Calculated properties

NiCu2Al (I-4m2), (1 0 0) face, 7.2 Å slab / r2SCAN+rVV10 (remark: doubtful) / density of states within about 0.2 eV of the Fermi level 0.389 states/eV per atom
MgAu3Zn4 (C2/m), (0 1 0) face, 7.3 Å slab / r2SCAN (remark: doubtful) / density of states within about 0.2 eV of the Fermi level 0.307 states/eV per atom
Pd5Se (C2/m) / HSE06 / density of states within about 0.2 eV of the Fermi level 0.555 states/eV per atom
ScHfTe4 (P2/m), 2D form, 2-layer stack / rVV10 / density of states within about 0.2 eV of the Fermi level 0.425 states/eV per atom
ZrAg5 (P4/mmm), (1 1 0) face, 8.3 Å slab / r2SCAN+SOC / density of states within about 0.2 eV of the Fermi level 0.573 states/eV per atom
CoSn2, (100) film, about 13 Å thick, with Sc for the outermost Sn / PBEsol / density of states within about 0.2 eV of the Fermi level 0.591 states/eV per atom
Pd4Te (P-421c), (0 0 1) face, 14.4 Å slab / rVV10 / density of states within about 0.2 eV of the Fermi level 0.633 states/eV per atom
TiRh2Al3 (P4/mmm), (110) surface, 4.2 Å film / r2SCAN / density of states within about 0.2 eV of the Fermi level 0.726 states/eV per atom